DFT results

1. Os-Bi compound OsBi2 (Pnnm, #58): HSE06 volume per atom 24 Å³ per atom
2. zuktamrurite (iron diphosphide): r2SCAN volume per atom 13 Å³ per atom
3. NaSbF6 (sodium hexafluoroantimonate) (Fm-3m, #225): r2SCAN (remark: without LO-TO splitting) highest Γ-point phonon frequency 655 cm^-1
4. L21 Ru2NbAl: r2SCAN volumetric mass density 9.18 g/cc, decomposition energy ΔEd (compound minus competing phases) -185 meV/atom, atomisation energy per atom 6.40 eV/atom, DOS at the Fermi level 0.04 per eV per atom